{"formula": "tetragonal CuIn4Pd", "sg": "I422", "case": "neutral Cu-site vacancy (V(Cu)), 24-atom cell", "xc": "r2SCAN+SOC", "N(E) within ~0.4 eV of E_F [states/eV per atom]": 0.396}
{"formula": "tetragonal AgSc2Si2", "sg": "P4/mbm", "case": "neutral Xe in an interstitial position (Xe(i)), 30-atom cell", "xc": "DFT (PBEsol)", "N(E) within ~0.4 eV of E_F [states/eV per atom]": 0.412}
{"formula": "tetragonal AgRh4Sn3Sr2", "sg": "P-4m2", "case": "neutral Rh-site vacancy (V(Rh)) (site 1 of 3), 30-atom cell", "xc": "HSE06 hybrid DFT", "N(E) within ~0.4 eV of E_F [states/eV per atom]": 0.389}
{"formula": "Cu3Au-type Pt3Ti", "case": "substitutional W on the Ti site (W(Ti)), 1 in 8", "xc": "HSE06 hybrid DFT", "remark": "doubtful", "N(E) within ~0.4 eV of E_F [states/eV per atom]": 0.561}
{"formula": "tetragonal Al5LaY4", "sg": "P4/mmm", "case": "neutral Y-site vacancy (V(Y)) (site 1 of 2), 40-atom cell", "xc": "r2SCAN+SOC", "N(E) within ~0.4 eV of E_F [states/eV per atom]": 0.524}
{"formula": "orthorhombic GeRu5Sc6", "sg": "Immm", "xc": "r2SCAN+D3(BJ)-ATM+SOC", "N(E) within ~0.4 eV of E_F [states/eV per atom]": 0.413}
{"formula": "tetragonal Ca2Cu4PSi3", "sg": "P4mm", "case": "substitutional Se on the P site (Se(P)), 1 in 4", "xc": "r2SCAN meta-GGA", "N(E) within ~0.4 eV of E_F [states/eV per atom]": 0.239}
{"formula": "Zr3V2C5", "sg": "C2/m", "case": "neutral C vacancy (next to 1 V and 5 Zr), 30-atom cell", "xc": "HSE06 hybrid DFT", "N(E) within ~0.4 eV of E_F [states/eV per atom]": 0.273}